Computed values

Q: What does DFT-HSE06 give for a near-interface Si dangling bond with three O back-bonds at SiO2/Si-strained Si0.5Ge0.5(001) (3.2 Å into the amorphous SiO2 from interface 2) (remark: one site in one model; one charge is only metastable; this method missed its lab check)?
A: The transition level above valence band of Si0.5Ge0.5 (+1/0) is -0.44 eV, the transition level below conduction band of Si0.5Ge0.5 (+1/0) is 1.18 eV, the transition level above valence band of amorphous SiO2 (+1/0) is 4.04 eV, the transition level below conduction band of amorphous SiO2 (+1/0) is 3.43 eV, the transition level above valence band of Si0.5Ge0.5 (0/-1) is 0.96 eV and the transition level below conduction band of Si0.5Ge0.5 (0/-1) is -0.22 eV.